Relaxed structures from a DFT study of Sn on Zn's site at the threading screw (c-type) dislocation in ZnO (P63mc)

They can include metastable forms and reference structures, such as a clean host or a free molecule. Learned potentials proposed many of the starting structures, and made any amorphous part.

The defect in the dipole's cell (O336SnZn335, charge +2), relaxed in r2SCAN:
672
Lattice="17.7143 -19.567 2.6031 20.9673 19.567 -2.603 0 0 10.4225" pbc="T T T"
O 27.665 12.137 -1.48
O 18.072 12.087 -1.413
O 16.487 14.859 -1.394
O 21.254 12.125 -1.273
O 24.458 12.156 -1.298
O 19.648 14.954 -1.17
Zn 14.746 10.243 -1.091
O 22.86 14.964 -1.11
Zn 16.378 7.475 -0.874
Zn 27.709 10.265 -0.893
Zn 16.393 12.942 -0.885
Zn 18.008 10.207 -0.81
O 21.239 17.77 -0.847
Zn 19.596 7.423 -0.676
Zn 26.037 7.51 -0.743
Zn 21.226 10.244 -0.681
Zn 24.451 10.282 -0.708
Zn 19.627 13.041 -0.66
Zn 26.106 13.062 -0.703
Zn 17.964 4.646 -0.59
Zn 22.826 7.458 -0.631
Zn 22.856 13.06 -0.6
Zn 18.007 15.83 -0.56
Zn 21.198 4.653 -0.472
Zn 24.427 4.678 -0.497
Zn 21.25 15.843 -0.411
O 35.521 1.825 -0.236
Zn 19.582 1.874 -0.237
Zn 22.793 1.878 -0.205
O 5.119 4.67 -0.124
O 31.907 0.875 -0.018
Zn 1.864 0.919 0.087
Zn 5.11 0.911 0.081
Zn 37.27 0.897 0.133
O 8.293 4.797 0.067
Zn 14.582 -0.889 0.173
Zn 24.411 -0.902 0.159
Zn 33.928 0.775 0.195
Zn 8.307 0.864 0.173
O 9.755 2.151 0.156
Zn 27.579 -0.798 0.341
O 34.041 4.669 0.258
Sn 31.12 -0.971 0.352
O 9.987 7.482 0.4
Zn 16.342 -3.668 0.512
Zn 6.723 3.682 0.483
O 11.596 10.288 0.548
Zn 26.04 -3.655 0.576
O 11.637 4.66 0.586
O 30.936 -4.596 0.688
Zn 11.52 1.553 0.739
O 30.764 4.681 0.788
Zn 8.276 6.598 0.84
O 13.204 7.474 0.765
Zn 27.638 -6.477 0.933
Zn 13.133 -3.588 0.853
Zn 9.816 3.942 0.91
O 14.804 10.269 0.889
Zn 29.218 -3.689 1.017
O 32.764 -1.98 1.024
O 29.219 7.482 0.966
O 8.292 -4.607 1.089
O 13.429 1.998 1.064
O 14.817 4.695 1.121
O 16.412 7.46 1.103
O 27.632 10.267 1.086
O 16.435 13.015 1.082
O 9.961 -1.71 1.196
Zn 32.533 4.132 1.226
O 27.541 4.73 1.246
Zn 11.526 6.534 1.199
O 25.976 7.498 1.23
O 18.028 10.235 1.162
Zn 11.579 -6.493 1.253
Zn 30.856 -6.502 1.299
O 19.6 7.417 1.299
O 22.8 7.453 1.347
O 21.216 10.267 1.295
O 24.41 10.302 1.268
O 19.632 13.09 1.316
O 26.048 13.109 1.278
Zn 9.967 -9.312 1.411
O 5.116 -4.601 1.399
O 28.967 2.004 1.44
O 17.97 4.601 1.388
Zn 30.886 6.596 1.431
Zn 13.127 9.338 1.362
O 22.83 13.103 1.376
O 18.04 15.91 1.418
Zn 9.986 -3.683 1.506
O 21.184 4.612 1.506
O 24.393 4.641 1.483
Zn 14.73 12.118 1.525
Zn 8.366 -6.496 1.623
Zn 32.497 -3.839 1.62
O 6.721 -1.798 1.568
Zn 13.129 3.827 1.641
Zn 14.736 6.581 1.636
Zn 29.302 9.364 1.579
O 21.241 15.903 1.565
O 3.509 -1.795 1.73
O 35.707 -1.776 1.701
O 16.329 1.762 1.652
O 19.556 1.8 1.744
O 25.936 1.848 1.688
Zn 16.357 9.333 1.682
O 22.771 1.815 1.775
Zn 29.235 3.96 1.803
Zn 27.636 6.631 1.782
Zn 26.046 9.372 1.827
Zn 18.023 12.076 1.815
Zn 27.677 12.112 1.762
Zn 16.447 14.817 1.769
Zn 17.952 6.507 1.89
Zn 19.607 9.293 1.88
Zn 22.83 9.334 1.933
Zn 24.461 12.153 1.937
Zn 6.776 -3.725 2
Zn 16.309 3.714 1.981
Zn 21.197 6.516 2.013
Zn 24.421 6.549 1.985
Zn 21.232 12.117 1.959
O 17.919 -1.002 2.075
O 21.196 -0.988 2.08
O 24.47 -0.979 2.146
O 1.856 0.995 2.069
O 5.126 1 2.069
O 37.249 1.006 2.113
Zn 26.031 3.781 2.12
Zn 19.631 14.903 2.069
Zn 22.861 14.922 2.123
Zn 3.528 -3.719 2.164
O 14.557 -1.053 2.204
Zn 11.07 -0.636 2.247
O 8.347 1.027 2.173
O 33.874 1.072 2.224
Zn 19.551 3.726 2.176
Zn 22.792 3.738 2.216
O 27.717 -0.971 2.323
Zn 8.276 -0.911 2.261
Zn 34.047 -0.922 2.311
O 30.753 -0.806 2.322
Zn 14.604 0.957 2.276
Zn 30.255 0.986 2.285
O 19.568 -14.914 2.435
O 19.579 -3.76 2.36
O 22.84 -3.752 2.391
Zn 5.141 -0.94 2.428
Zn 17.925 0.936 2.448
Zn 21.266 17.695 2.384
O 21.209 -6.529 2.55
O 16.325 -3.762 2.49
Zn 1.907 -0.934 2.479
Zn 37.348 -0.933 2.47
Zn 21.151 0.94 2.498
Zn 27.42 0.949 2.475
Zn 24.352 0.955 2.519
O 6.744 3.772 2.473
O 16.283 -14.946 2.561
O 17.954 -12.145 2.636
O 21.204 -12.113 2.592
O 19.585 -9.331 2.634
O 17.969 -6.536 2.603
O 26.098 -3.728 2.559
O 24.424 -12.051 2.706
O 22.822 -9.294 2.662
O 24.467 -6.513 2.655
O 11.532 1.13 2.68
O 14.735 -12.116 2.837
O 16.358 -9.346 2.758
O 26.083 -9.287 2.848
O 14.732 -6.582 2.816
O 13.086 -3.803 2.839
Zn 16.283 -1.814 2.839
Zn 19.553 -1.839 2.794
Zn 22.808 -1.834 2.829
Zn 3.498 1.841 2.792
O 8.342 6.584 2.815
O 27.711 -6.476 2.913
Zn 6.716 1.842 2.896
Zn 35.636 1.802 2.919
O 9.94 3.864 2.86
Zn 17.968 -15.883 3.019
Zn 21.206 -15.873 2.983
O 13.112 -9.33 3.04
O 29.345 -3.657 2.993
Zn 26.052 -1.813 2.989
Zn 17.972 -4.629 3.113
Zn 21.197 -4.628 3.06
O 32.432 3.85 3.089
Zn 5.098 4.648 3.096
Zn 14.732 -15.939 3.223
Zn 19.601 -13.082 3.181
Zn 22.816 -13.066 3.216
O 11.486 -12.131 3.2
Zn 19.599 -7.448 3.221
O 11.505 -6.511 3.232
Zn 24.432 -4.615 3.161
Zn 9.809 1.934 3.198
O 11.59 6.505 3.181
Zn 16.38 -13.105 3.307
Zn 18 -10.284 3.302
Zn 21.21 -10.256 3.257
Zn 16.402 -7.465 3.35
Zn 22.816 -7.419 3.251
O 30.935 -6.467 3.284
Zn 14.779 -4.679 3.312
Zn 29.357 -1.733 3.326
O 13.197 9.296 3.342
Zn 24.414 -10.205 3.371
O 9.898 -9.311 3.39
Zn 26.041 -7.412 3.43
Zn 27.639 -4.59 3.44
Zn 13.197 -1.939 3.398
Zn 8.246 4.698 3.374
O 30.849 6.521 3.405
Zn 14.79 -10.25 3.507
O 9.784 -3.829 3.475
Zn 32.56 1.93 3.466
O 14.825 12.095 3.503
Zn 13.203 -13.014 3.603
Zn 27.639 -10.222 3.625
O 8.268 -6.538 3.603
O 32.587 -3.694 3.602
O 13.126 3.584 3.609
Zn 34.191 4.671 3.575
O 14.776 6.454 3.61
Zn 9.917 7.459 3.619
O 29.255 9.331 3.556
Zn 13.179 -7.45 3.657
Zn 29.248 -7.414 3.737
O 29.107 3.974 3.743
O 16.41 9.272 3.66
O 27.646 12.126 3.738
O 16.541 14.829 3.735
Zn 11.568 -10.246 3.835
Zn 11.557 -4.619 3.817
Zn 11.466 4.648 3.84
O 27.588 6.625 3.754
O 26.021 9.366 3.801
Zn 11.532 10.258 3.782
O 18.083 12.054 3.785
Zn 30.838 -4.622 3.901
O 17.994 6.451 3.868
O 19.646 9.259 3.855
O 22.84 9.304 3.911
O 21.26 12.113 3.936
O 24.455 12.166 3.913
Zn 9.965 -7.441 4.028
O 6.699 -3.633 3.989
O 11.361 -1.362 3.962
O 30.643 1.519 4.012
O 16.357 3.637 3.959
O 21.22 6.465 3.989
O 24.42 6.488 3.964
Zn 13.112 7.438 4.016
O 19.67 14.922 4.047
O 3.485 -3.658 4.143
O 26.02 3.67 4.109
Zn 30.914 4.676 4.101
Zn 14.747 10.217 4.129
O 22.871 14.965 4.101
O 8.198 -0.776 4.241
O 19.58 3.665 4.154
O 22.804 3.668 4.193
Zn 29.306 7.482 4.2
Zn 9.572 -2.129 4.336
O 34.158 -0.805 4.318
O 14.593 0.834 4.274
Zn 12.746 1.726 4.336
Zn 14.672 4.603 4.314
Zn 16.338 7.413 4.335
Zn 27.691 10.258 4.33
Zn 16.417 12.937 4.306
Zn 8.292 -4.747 4.374
O 5.083 -0.859 4.406
O 37.376 -0.858 4.445
O 27.529 0.837 4.427
O 17.919 0.88 4.424
Zn 17.996 10.18 4.393
O 21.261 17.762 4.363
O 1.889 -0.869 4.455
O 21.171 0.884 4.475
O 24.392 0.88 4.494
Zn 28.836 2.254 4.537
Zn 27.532 4.859 4.543
Zn 19.578 7.409 4.531
Zn 25.999 7.539 4.479
Zn 21.217 10.234 4.529
Zn 24.434 10.295 4.506
Zn 26.099 13.076 4.512
Zn 5.125 -4.633 4.627
Zn 32.814 -2.123 4.606
Zn 17.919 4.625 4.624
Zn 22.808 7.455 4.583
Zn 19.627 13.013 4.551
Zn 22.851 13.062 4.613
Zn 21.175 4.645 4.739
Zn 24.404 4.67 4.712
Zn 18.02 15.782 4.655
O 16.347 -1.883 4.827
O 19.596 -1.881 4.775
O 22.87 -1.876 4.81
Zn 16.22 1.847 4.782
O 3.533 1.893 4.774
Zn 21.257 15.837 4.795
Zn 6.7 -1.853 4.893
Zn 35.783 -1.88 4.863
O 6.828 1.881 4.881
O 35.726 1.88 4.902
O 17.946 -15.808 4.998
O 21.207 -15.803 4.963
O 21.228 -4.648 5.04
Zn 3.506 -1.865 4.969
O 26.193 -1.853 4.971
Zn 19.527 1.866 4.968
Zn 22.766 1.876 5.018
Zn 25.961 1.903 5.026
O 17.968 -4.656 5.092
O 24.506 -4.63 5.143
O 10.158 1.899 5.128
O 5.153 4.662 5.079
O 14.672 -15.816 5.199
O 19.593 -13.034 5.159
O 22.835 -13.012 5.197
O 21.22 -10.228 5.236
O 19.6 -7.445 5.201
O 22.853 -7.418 5.23
O 16.337 -13.049 5.286
O 17.984 -10.266 5.28
O 24.459 -10.2 5.348
O 16.384 -7.497 5.327
O 14.795 -4.781 5.29
Zn 17.973 -0.897 5.297
Zn 21.215 -0.91 5.307
Zn 1.915 0.918 5.301
Zn 5.165 0.911 5.298
O 8.407 4.669 5.343
Zn 17.954 -17.731 5.422
O 26.106 -7.417 5.409
O 27.772 -4.614 5.416
O 13.329 -2.136 5.372
O 29.641 -1.775 5.382
Zn 24.482 -0.903 5.363
Zn 14.777 -0.847 5.388
Zn 8.504 0.902 5.38
Zn 37.371 0.904 5.354
O 32.712 2.095 5.414
O 14.732 -10.249 5.485
Zn 27.825 -0.878 5.494
Zn 34.186 0.869 5.52
O 34.111 4.723 5.532
O 13.115 -13.034 5.575
O 27.697 -10.233 5.603
O 13.107 -7.463 5.639
Zn 19.597 -3.683 5.594
Zn 22.835 -3.684 5.621
O 10 7.462 5.598
Zn 19.591 -14.936 5.668
O 29.328 -7.444 5.717
Zn 16.366 -3.665 5.702
Zn 6.746 3.678 5.715
Zn 16.361 -14.954 5.787
Zn 21.204 -12.11 5.824
O 11.504 -10.262 5.813
Zn 17.996 -6.484 5.831
Zn 21.209 -6.479 5.783
O 11.452 -4.644 5.814
Zn 26.076 -3.662 5.802
O 11.63 4.654 5.812
O 11.594 10.257 5.759
Zn 17.993 -12.141 5.871
Zn 19.6 -9.302 5.866
Zn 22.81 -9.276 5.899
Zn 24.442 -6.47 5.887
O 30.993 -4.672 5.876
Zn 30.906 1.447 5.926
Zn 24.397 -12.075 5.952
Zn 16.408 -9.337 5.999
O 9.89 -7.457 6.009
Zn 11.565 -1.539 5.954
Zn 8.329 6.507 6.035
O 13.194 7.444 5.99
Zn 14.796 -12.114 6.083
Zn 26.038 -9.281 6.079
Zn 14.821 -6.578 6.069
Zn 27.665 -6.471 6.139
Zn 13.274 -3.924 6.133
Zn 29.317 -3.648 6.13
Zn 9.955 3.599 6.053
O 30.876 4.652 6.081
O 14.804 10.233 6.104
O 29.258 7.479 6.183
Zn 13.178 -9.32 6.273
O 8.272 -4.682 6.348
O 9.655 -1.984 6.28
O 14.799 4.608 6.286
O 16.4 7.421 6.309
O 27.658 10.299 6.309
O 16.501 12.886 6.276
Zn 11.578 -12.118 6.431
Zn 11.568 -6.514 6.437
O 13.123 1.716 6.404
Zn 32.629 3.775 6.388
Zn 11.512 6.501 6.438
O 18.048 10.17 6.367
Zn 30.856 -6.541 6.546
O 32.704 -2.002 6.509
O 29.019 2.072 6.467
O 27.572 4.754 6.509
O 19.616 7.395 6.508
O 25.998 7.51 6.453
O 21.233 10.254 6.507
O 24.425 10.307 6.482
O 19.655 13.061 6.531
O 26.071 13.123 6.49
Zn 9.97 -9.315 6.624
O 5.118 -4.588 6.606
O 17.977 4.601 6.606
Zn 30.934 6.561 6.635
O 22.819 7.443 6.561
Zn 13.127 9.311 6.576
O 22.85 13.103 6.59
O 18.062 15.86 6.648
Zn 13.102 3.691 6.705
O 21.207 4.601 6.717
O 24.424 4.623 6.691
Zn 14.748 12.094 6.714
Zn 32.54 -3.973 6.846
O 35.791 -1.852 6.84
O 16.364 1.805 6.778
Zn 14.726 6.501 6.81
Zn 29.322 9.365 6.787
O 21.267 15.901 6.774
Zn 8.355 -6.565 6.872
Zn 9.96 -3.81 6.865
O 3.522 -1.788 6.95
O 6.754 -1.749 6.865
Zn 30.995 -1.184 6.878
O 19.578 1.802 6.948
Zn 16.358 9.296 6.884
O 22.817 1.805 6.995
O 26.061 1.796 6.99
Zn 29.27 3.903 6.988
Zn 27.666 6.655 7.004
Zn 26.069 9.392 7.041
Zn 18.08 11.994 7.036
Zn 17.958 6.507 7.099
Zn 19.635 9.264 7.094
Zn 22.852 9.325 7.144
Zn 24.487 12.161 7.148
Zn 16.579 14.63 7.074
Zn 6.778 -3.699 7.2
Zn 16.313 3.733 7.204
Zn 21.216 6.504 7.224
Zn 24.446 6.535 7.191
Zn 21.263 12.103 7.172
O 17.956 -0.991 7.285
O 21.219 -0.986 7.289
O 24.488 -0.99 7.343
O 1.888 0.997 7.285
O 5.165 1.015 7.282
O 37.299 0.981 7.342
Zn 26.067 3.75 7.326
Zn 19.678 14.877 7.274
Zn 22.89 14.925 7.334
O 17.99 -17.672 7.402
Zn 3.533 -3.713 7.384
O 14.736 -1.017 7.388
O 8.528 1.066 7.411
Zn 19.565 3.726 7.381
Zn 22.818 3.73 7.429
O 27.825 -1.007 7.502
Zn 34.186 -0.988 7.502
Zn 8.479 -0.941 7.488
Zn 12.016 0.646 7.459
Zn 14.809 0.922 7.473
O 34.071 0.942 7.503
O 19.599 -14.908 7.647
O 19.595 -3.756 7.574
O 22.848 -3.754 7.6
O 30.953 0.565 7.562
Zn 17.945 0.95 7.643
Zn 27.805 0.998 7.576
Zn 21.298 17.694 7.597
O 16.344 -3.76 7.692
Zn 37.364 -0.959 7.689
Zn 1.916 -0.932 7.694
Zn 5.154 -0.923 7.656
Zn 21.18 0.942 7.702
Zn 24.427 0.946 7.718
O 6.762 3.774 7.693
O 16.33 -14.92 7.768
O 17.967 -12.137 7.849
O 21.223 -12.119 7.804
O 19.594 -9.333 7.845
O 17.977 -6.541 7.812
O 21.217 -6.534 7.762
O 26.106 -3.731 7.78
O 24.465 -12.103 7.928
O 22.838 -9.312 7.877
O 24.467 -6.518 7.866
O 11.553 -1.12 7.897
O 16.364 -9.342 7.975
O 14.753 -6.569 8.045
Zn 19.582 -1.833 8.01
Zn 22.829 -1.834 8.037
Zn 6.802 1.828 8.045
Zn 3.53 1.85 8.001
O 10.003 3.816 8.039
O 8.358 6.594 8.008
O 14.74 -12.1 8.059
O 26.081 -9.314 8.057
O 27.696 -6.536 8.117
O 13.15 -3.851 8.083
O 29.328 -3.807 8.12
Zn 16.367 -1.829 8.114
Zn 26.088 -1.791 8.142
Zn 17.997 -15.874 8.233
Zn 21.232 -15.871 8.193
Zn 35.701 1.775 8.192
O 13.118 -9.315 8.252
Zn 17.992 -4.635 8.314
Zn 21.21 -4.632 8.271
Zn 5.117 4.643 8.319
Zn 14.781 -15.92 8.436
Zn 19.612 -13.078 8.395
Zn 22.83 -13.078 8.433
O 11.501 -12.1 8.412
Zn 19.607 -7.45 8.433
O 11.505 -6.491 8.419
Zn 24.437 -4.617 8.372
Zn 13.277 -1.919 8.418
O 32.432 3.5 8.382
O 11.587 6.522 8.418
Zn 16.386 -13.088 8.519
Zn 18.008 -10.28 8.519
Zn 21.217 -10.261 8.469
Zn 22.821 -7.432 8.461
O 30.921 -6.518 8.522
Zn 32.355 1.491 8.454
Zn 8.31 4.694 8.511
Zn 24.425 -10.248 8.58
O 9.905 -9.282 8.604
Zn 16.418 -7.467 8.578
Zn 26.024 -7.444 8.642
Zn 14.844 -4.681 8.599
Zn 27.623 -4.658 8.631
Zn 29.16 -1.941 8.595
Zn 9.889 1.954 8.605
O 30.86 6.449 8.618
O 13.194 9.322 8.555
Zn 14.79 -10.241 8.725
O 13.307 3.839 8.674
Zn 34.121 4.548 8.697
O 14.815 12.123 8.699
Zn 13.197 -13.009 8.841
Zn 27.636 -10.251 8.836
O 8.32 -6.444 8.847
O 32.732 -4.116 8.787
O 9.964 -3.572 8.833
O 14.825 6.549 8.79
Zn 9.915 7.467 8.84
O 29.266 9.307 8.765
Zn 13.18 -7.436 8.859
O 31.226 -1.751 8.919
O 16.421 9.321 8.865
Zn 29.237 -7.447 8.959
O 29.203 3.733 8.981
Zn 11.534 4.635 9.012
O 27.631 6.566 8.976
O 26.041 9.349 9.014
Zn 11.527 10.271 8.991
Zn 11.571 -10.228 9.051
Zn 11.626 -4.63 9.068
Zn 30.85 -4.637 9.116
O 18.009 6.471 9.081
O 19.648 9.274 9.071
O 22.845 9.308 9.121
O 6.736 -3.625 9.178
O 11.725 1.376 9.171
O 16.392 3.643 9.193
Zn 30.976 4.585 9.213
O 21.232 6.472 9.2
O 24.434 6.491 9.169
Zn 13.128 7.459 9.206
Zn 9.984 -7.418 9.261
O 26.033 3.684 9.309
O 3.516 -3.656 9.361
Zn 33.082 -2.399 9.446
O 19.607 3.668 9.36
O 22.824 3.674 9.407
Zn 29.333 7.458 9.408
Zn 8.419 -4.589 9.54
O 34.293 -0.926 9.487
O 8.494 -0.82 9.486
O 14.888 0.786 9.454
Zn 13.514 2.143 9.544
Zn 6.757 -7.403 9.571
Zn 10.338 -1.711 9.552
O 5.169 -0.867 9.631
O 18.004 0.868 9.621
O 27.639 0.851 9.602
Zn 14.798 4.761 9.569
O 1.922 -0.873 9.672
O 37.396 -0.874 9.671
O 21.201 0.878 9.679
O 24.407 0.869 9.696
Zn 27.619 4.773 9.698
Zn 5.174 -4.615 9.841
Zn 28.995 2.136 9.942
O 19.556 -1.884 9.992
O 22.823 -1.886 10.019
Zn 6.867 -1.832 9.995
O 3.483 1.892 9.983
O 6.736 1.897 10.033
O 16.258 -1.871 10.098
O 26.088 -1.858 10.133
Zn 35.842 -1.931 10.147
Zn 16.387 1.865 10.102
Zn 25.998 1.896 10.12
O 17.959 -15.81 10.214
O 21.221 -15.794 10.173
Zn 3.562 -1.855 10.171
O 17.932 -4.655 10.297
O 21.203 -4.653 10.251
O 12.928 -1.89 10.349
O 14.705 -15.86 10.423
O 19.587 -13.027 10.373
O 22.835 -13.016 10.412
O 21.21 -10.228 10.447
O 19.579 -7.444 10.413
O 22.838 -7.422 10.439
O 24.476 -4.637 10.353
O 16.333 -13.055 10.499
O 17.963 -10.253 10.497
Zn 17.923 -0.901 10.514
Zn 21.178 -0.911 10.52
Zn 17.986 -17.733 10.638
O 24.452 -10.203 10.556
O 16.335 -7.462 10.553
O 26.087 -7.424 10.622
O 14.679 -4.663 10.568
O 27.725 -4.627 10.62
O 29.239 -1.835 10.57
O 14.715 -10.269 10.703
O 13.091 -13.11 10.817
O 27.694 -10.226 10.816
O 13.088 -7.465 10.839
Zn 19.572 -3.689 10.803
Zn 22.809 -3.691 10.834
Zn 19.602 -14.931 10.877
O 29.314 -7.427 10.941
Zn 16.369 -14.955 10.999
Zn 21.205 -12.111 11.035
O 11.499 -10.282 11.031
Zn 17.976 -6.483 11.048
Zn 21.195 -6.485 10.995
O 11.459 -4.65 11.039
Zn 17.984 -12.133 11.08
Zn 19.59 -9.301 11.078
Zn 22.805 -9.281 11.107
Zn 24.426 -6.474 11.098
Zn 24.408 -12.084 11.15
Zn 16.379 -9.318 11.206
O 9.9 -7.449 11.236
Zn 14.771 -12.145 11.282
Zn 26.029 -9.287 11.291
Zn 14.761 -6.499 11.265
Zn 13.169 -9.315 11.483
Zn 11.569 -12.141 11.639
O 17.914 -17.688 12.622
